We ran vdW-DF-C09 on IrNi₂ZnB in P4/mmm and found that its DOS near EF (about ±0.2 eV) is 0.263 states/eV per atom.

We ran HSE on ordered Mg₀.₄Hg₀.₂Zn₀.₄Te in R3m (at 2 GPa) (remark: without LO-TO splitting) and found that its highest Γ-point phonon frequency is 299 cm⁻¹.

We ran HISS on NiAgIn4 in P4/mmm (at 3 GPa) and found that its DOS near EF (about ±0.2 eV) is 0.256 states/eV per atom.

We ran HSE on TiRhCu₄ in F4̄3m and found that its DOS near EF (about ±0.2 eV) is 0.606 states/eV per atom.